| Formula | Space group | Theory | E_f [eV atom⁻¹] | experiment |
|---|---|---|---|---|
| Li5(CN2)N | P3m1, #156 | r2SCAN meta-GGA | -0.58 | - |
| LiTlBeF4 | P6_3, #173 | HSE06 hybrid DFT | -2.90 | - |
| K4Cr3O6Cl7 | C2/m | r2SCAN meta-GGA | -1.84 | - |
| Sr3Sc2O5Cl2 | I4/mmm, #139 | r2SCAN meta-GGA | -3.37 | - |
| Ba3Hf2GeO9 | P6_3/mmc, #194 | r2SCANh | -3.27 | - |
| RbBaBi | Pnma, #62 | r2SCAN meta-GGA | -0.91 | - |
| Na4Ni3MnO8 | R-3m, #166 | r2SCAN meta-GGA | -1.60 | - |
| I2O5 | Pc | r2SCAN+D4 | -0.25 | I2O5 (P21/c): formation enthalpy -158.07 kJ/mol (298 K) |
| GdTi2Os4B | P2/m, #10 | r2SCAN meta-GGA | -0.45 | - |
| Na2AgSb | Cmcm, #63 | r2SCAN meta-GGA | -0.45 | - |
| BaHf(BO3)2 | R-3m | DFT (PBE) | -2.95 | - |
| Ba2CoSbO6 | I4/mmm | r2SCAN+U | -2.26 | - |